Task: estimate the rev-vdW-DF2 result for a (11-20)-oriented surface of hexagonal AgPdZr (P63/mmc) (9.4 Å thick film).
Answer: workfunction 4.3 eV